With r2SCAN+D3(BJ), we obtain for rhombohedral Sc2Sb2S3Te3 in R-3m a cell volume per atom of 26.7 Å³/atom.

With DFT-PBEsol, we obtain for monoclinic InGa3P2Sb2 in C2 a computed minimum direct energy gap of 0.461 eV.

With DFT-PBEsol, we obtain for AgBS2 in I-42d an electron effective mass m* of 0.37 m0.

Calculations on orthorhombic W2B3 in Imm2 with SevenNet-l3i5 (machine-learned potential) yield a K0 of 326 GPa.

With DFT (r2SCAN), we obtain for tetragonal KAgAl2S4 in I-42m an electron effective mass m* of 0.30 m0.

With DFT (r2SCAN), we obtain for Li2Ga2SeTe3 in C2 a S-wave velocity of the polycrystalline material of 1.868 km/s and a θD from elastic constants of 203.7 K.

With vdW-DF2, we obtain for orthorhombic BaAgZn2Ga in Imm2 (at p = 2 GPa) a cell volume per atom of 25.0 Å³/atom.

Calculations on Mn6InGaC2 in Fm-3m (+2% uniaxial strain along [001]) with hybrid DFT (HSE06) yield an average DOS within approximately ±0.2 eV of the Fermi level of 0.158 states/eV per atom, a spin polarisation near the Fermi level of 38.80 %, a largest single-site spin moment (m_max) of 3.942 Bohr magnetons, an E(ε) − E(0) of 3.445 meV atom⁻¹ and a longitudinal stress in uniaxial tension (+) or compression (−) of 3.688 GPa.